{"compound": "As₂Se₃", "space_group": "C2/m, #12", "system": "Si incorporated on the As sublattice (SiAs), 4i Wyckoff site, 6 Se neighbours, mean distance 2.68 Å", "method": "HSE", "Si–Se nearest-neighbour bond length for charge +1 [Å]": 2.40, "Δr(Si) from the lattice site, q = +1 [Å]": 0.08, "Si–Se nearest-neighbour bond length for charge 0 [Å]": 2.43, "Δr(Si) from the lattice site, q = 0 [Å]": 0.09}
{"compound": "cristobalite-like GeSe2", "space_group": "I-42d", "system": "Si on Ge's site", "method": "HSE", "remark": "this charge state isn't settled", "Si–Se nearest-neighbour bond length for charge 0 [Å]": 2.28, "Δr(Si) from the lattice site, q = 0 [Å]": 0.01, "Si–Se nearest-neighbour bond length for charge -2 [Å]": 2.23, "Δr(Si) from the lattice site, q = -2 [Å]": 0.14}